| Formula | Symmetry | Method | Theoretical smallest direct gap [eV] |
|---|---|---|---|
| ordered Mg$_{0.5}$Zn$_{0.5}$S$_{0.75}$Se$_{0.25}$ | No. 156 | HSE06@PBE | 2.904 |